Calculated properties

Q: What does DFT-r2SCAN give for Ti4BBi2 [I4/mcm]?
A: The DOS(EF) is 0.61 per eV per atom.

Q: What does DFT-r2SCAN give for Al1 Ca1 Ga2 [Pnma]?
A: The DOS(EF) is 0.26 per eV per atom.

Q: What does DFT-r2SCAN give for Co2 Ge2 Pr1 [I4/mmm]?
A: The DOS(EF) is 0.56 per eV per atom.

Q: What does DFT-r2SCAN give for As2 B1 Ni8 [C2/m]?
A: The DOS(EF) is 0.46 per eV per atom.